First-principles data

At the PET-OMat-S+D3(BJ) (machine-learned potential) level, P substituting for Se (site 2 of 6) in BiAs3Se6 (space group P2_1/m) (1 in 24) (remark: doubtful: it relaxed to a cell whose proportions differ from the given one's by over 8%) shows a substitution energy of 1.07 eV.